Simulation summary

nickel monoaluminide (NiAl) [Pm-3m, #221] (under (112)[11-1] shear, all other stress components relaxed) was studied in r²SCAN (remark: past the first instability in r2SCAN), where its frequency of the softest non-translational phonon mode in a small supercell under 14% shear strain (negative values denote imaginary modes) equals -0.47 THz, its frequency of the softest non-translational phonon mode in a small supercell under 17.5% shear strain (negative values denote imaginary modes) equals -2.00 THz and its frequency of the softest non-translational phonon mode in a small supercell under 28% shear strain (negative values denote imaginary modes) equals -3.62 THz. Within r²SCAN, BeO [P63mc] (wurtzite structure, in tension along [2-1-10], other stresses relaxed) (remark: past the first instability in r2SCAN) is found to have a lowest phonon frequency at 22.5% tensile strain (small-supercell wavevectors, translational modes excluded, negative if imaginary) of -2.16 THz. Within r²SCAN, platinum dialuminide (PtAl₂) [Fm-3m, #225] (fluorite, sheared on the (111) plane in the [1-10] direction, all other stresses relaxed to zero) is found to have a frequency of the softest non-translational phonon mode in a small supercell under 7% shear strain (negative values denote imaginary modes) of 1.38 THz and a frequency of the softest non-translational phonon mode in a small supercell under 8.8% shear strain (negative values denote imaginary modes) of 0.68 THz. Within r²SCAN, indium arsenide (InAs) [F-43m, #216] ((111)[11-2] shear at a constant hydrostatic pressure of 4 GPa, other stress components relaxed, stress and strain relative to the hydrostatic state) is found to have a frequency of the softest non-translational phonon mode in a small supercell under 28% shear strain (negative values denote imaginary modes) of 1.00 THz. barium zirconate (BaZrO₃) [Pm-3m, #221] (cubic perovskite phase, loaded in tension along [111] under uniaxial-stress conditions) was studied in r²SCAN (remark: past the first instability in r2SCAN), where its lowest phonon frequency at 7.5% tensile strain (small-supercell wavevectors, translational modes excluded, negative if imaginary) equals -0.93 THz, its lowest phonon frequency at 10% tensile strain (small-supercell wavevectors, translational modes excluded, negative if imaginary) equals -2.36 THz, its lowest phonon frequency at 17.5% tensile strain (small-supercell wavevectors, translational modes excluded, negative if imaginary) equals -6.13 THz, its lowest phonon frequency at 27.5% tensile strain (small-supercell wavevectors, translational modes excluded, negative if imaginary) equals -10.29 THz and its lowest phonon frequency at 42.5% tensile strain (small-supercell wavevectors, translational modes excluded, negative if imaginary) equals -15.49 THz. SrF2 [Fm-3m] (fluorite-type structure, in tension along [111], other stresses relaxed) was studied in r²SCAN, where its lowest phonon frequency at 12.5% tensile strain (small-supercell wavevectors, translational modes excluded, negative if imaginary) equals 0.59 THz.